First-principles data

* 4H-silicon carbide (space group P6₃mc), silicon-site germanium next to silicon-site phosphorus, 4H polytype, charge +1, Cs symmetry, atom: the defect's P, with 4 C as neighbours: PBEsol at r2SCAN's lattice highest single-atom vibrational wavenumber with all other atoms frozen 514 cm^-1